Computed values

According to MACE-MPA-0 (machine-learned potential), InZn4Cu5 (P4/mmm, #123) (remark: without LO-TO splitting) has a top optical phonon of 183 cm-1.

According to HSE06, CsCl-type HgCa has a density of states within about 0.2 eV of the Fermi level of 0.526 states/eV per atom, a mean Fermi velocity of 8.944 10⁵ m/s, a shear modulus (Hill average) of 25.82 GPa, a Young's modulus (Hill average) of 63.15 GPa, an elastic constant C11 of 64.22 GPa and an elastic constant C12 of 24.87 GPa.

According to PBEsol, Al5Ga3N7Sb (P3m1, #156) has an energy of formation of -0.92 eV/atom.

At the PET-OMAD-S+D3(BJ) (machine-learned potential) level, WSeS (tungsten sulfide selenide) (C2/m, #12) (C2/m site ordering, fraction of unlike pairs = 55%) shows a volume of 17.8 Å³/atom.

At the r2SCAN+rVV10 level, PbFe3Te2 (P63/mmc, #194) (fixed Fe3GeTe2 cell) shows a bulk modulus of 79 GPa.

According to LDA, AuCa2O2Cl (R-3m, #166) (biaxially strained by +2% in the (0001) plane, cell otherwise fixed) has a theoretical band gap of 2.71 eV.

At the rMS-RPBEl level, CaPdBN (P4/nmm) (+2% biaxial strain in the (110) plane) shows a mean in-plane stress, positive in tension of 5.138 GPa.

According to PBEsol, TlRbF2 (Amm2, #38) has an energy of formation of -2.14 eV/atom.

According to rev-vdW-DF2, Pt5S3Se6Te (P3m1) has an energy of formation of -0.38 eV/atom.

According to HSE06, Zn4MgS3Se2 (I-4m2, #119) (fixed CdZn4S3Se2 cell) has a theoretical smallest direct gap of 3.120 eV.

At the PET-MAD-S 1.6 (machine-learned potential) level, ZnAl2SiN4 (I-42m) shows a bulk modulus of 197 GPa.

According to WC, Co6ZrSi6 (P6/mmm, #191) has a density of states within about 0.4 eV of the Fermi level of 0.635 states/eV per atom.

According to AM05, Al3GaPt4La2 (P-4m2, #115) has a density of states within about 0.2 eV of the Fermi level of 0.781 states/eV per atom.

At the PBEsol level, Ca2Cu4SiGeS8 (Amm2, #38) shows a mean electron mass of 0.27 m_e.

According to PBEsol, Al6Eu2SrGe6 (P-31m, #162) has a density of states within about 0.4 eV of the Fermi level of 1.086 states/eV per atom, a spin polarisation near the Fermi level of 87.31 % and a largest spin moment on one atom of 6.521 μB.

According to LAK, In4PSb3 (I-42m) has a volume of 34.5 Å³/atom.